An O atom (bonded to 4 In at 2.09 to 2.31 Å) (the lower in coupling of 2 such) in amorphous In-Ga oxide (In:Ga = 3:1) (defect-free, quenched sample 1) was studied in LAK on r2SCAN geometries (remark: such values missed their lab check; a learned potential made the glass), where its ¹⁷O quadrupole coupling C_Q (eQV_zz/h) equals 2.03 MHz.
Within r2SCAN+rVV10, the reaction Si-H + HCl → Si-Cl + H2 of one molecule with one Si-H bond in hydrogenated amorphous silicon carbonitride (SiCN:H) with 39% H (modelled as Si36N22C28H54) (at one 1.5 Å bond picked for a low transition state, with the attacked Si bonded to 1 H, 2 N and 1 C, and the leaving H to 1 Si) (remark: this method missed its lab check on reaction energies; the glass is a bond-switching model) is found to have a Gibbs free energy of reaction at 25 °C with the byproduct released to the gas phase and each gas at 1 bar of -0.82 eV, a Gibbs free energy of reaction at 400 °C with the byproduct released to the gas phase and each gas at 1 bar of -0.73 eV and a Gibbs free energy of reaction at 900 °C with the byproduct released to the gas phase and each gas at 1 bar of -0.64 eV.
Within HSE06 on r2SCAN geometries, an O vacancy holding one H (charge 0; as H on metal; the missing O was bonded to 3 Ga; nearest metals Ga at 1.8 Å, Ga at 2.0 Å, Ga at 2.7 Å, Ga at 3.1 Å and Ga at 3.4 Å) in amorphous In-Ga-O with In:Ga = 1:5 (remark: not checked against measurements; a learned potential made the glass; this form is never the stable one in HSE06) is found to have a root-mean-square width of the entire electron spin resonance spectrum arising from indium, gallium and hydrogen hyperfine interactions of 116.4 mT, a second-moment width √M_2 of the full In, Ga and H ESR hyperfine envelope omitting the nucleus with the largest share of M_2 of 21.3 mT and a spin participation ratio (as a fraction of a cell of about 180 atoms) of 0.024.
The etch step (*Si)SiBr3 + HBr(g) → *SiH + SiBr4(g) (HBr breaking the last Si-Si back bond; once the site has reacted with 2 HBr) on (2×1) Si(100) with one hydrogen atom chemisorbed on each atom of the surface dimers (simulation box with 1.18 nm² in-plane area) was studied in transition-state theory on HSE06-D3(BJ)//r2SCAN+rVV10 (remark: r2SCAN+rVV10 missed its lab check on barriers; a lower path may exist), where its log10 of the reaction rate per free site in s⁻¹ from the gas phase at 1 Torr and 25 °C equals -24.2, its log10 of the reaction rate per free site in s⁻¹ from the gas phase at 1 Torr and 250 °C equals -12.6, its log10 of the reaction rate per free site in s⁻¹ from the gas phase at 1 Torr and 600 °C equals -6.3, its log10(k/s⁻¹) for barrier crossing from the adsorbed state at 25 °C equals -19.1, its log10(k/s⁻¹) for barrier crossing from the adsorbed state at 250 °C equals -5.9 and its log10(k/s⁻¹) for barrier crossing from the adsorbed state at 600 °C equals 1.1.